Calculated properties

Sr2PtAl (R3m, #160), +2% [11-20] uniaxial strain, lateral dimensions fixed by r2SCAN (remark: without LO-TO splitting) -> ω_max(Γ) 287 cm-1
CaBiS2Cl (C2/m, #12) by SevenNet-l3i5 (machine-learned potential) -> formation enthalpy -1.31 eV per atom
Hf2OS (P63/mmc, #194), in the Hf2CS lattice by r2SCAN -> nearest-neighbor distance averaged over all atoms 2.392 Å, average of the 6 shortest interatomic distances from the O site 2.314 Å
BaSnN2 (I-42d, #122) by PBEsol -> average volume per atom 18.1 A^3/atom